According to r2SCAN, a dilute Cl solute in TiNb2C3 (space group C2/m) has a heat of solution of Cl on C's site of 1.22 eV, a heat of solution of Cl on C's site at saturation of 3.17 eV and a change of volume by one atom of Cl on C's site of 11.8 Å³.